Computed values

[ωB97M(2) with measured sublimation enthalpies] reaction Ir(hfac)(CO)2(g) + BH3(g) → Ir(s) + BH2OC(CF3)(CHC(CF3)(O))(g) + 2 CO(g) + 1/2 H2(g), hfac: hexafluoroacetylacetonate (remark: the same calculation in ωB97M-V missed its lab check): ΔH_298K for the reaction = -0.29 eV
[RPBE] Ta substituting for Ru at the Σ3 (111)[1-10] symmetric tilt grain boundary in CsCl-type RuAl, one solute atom per 0.62 nm² (remark: not checked against measurements; the fracture surfaces are metastable): Rice-Wang change in work of separation per solute atom, solute at its most stable site on either fracture surface (negative if embrittling) = -1.20 eV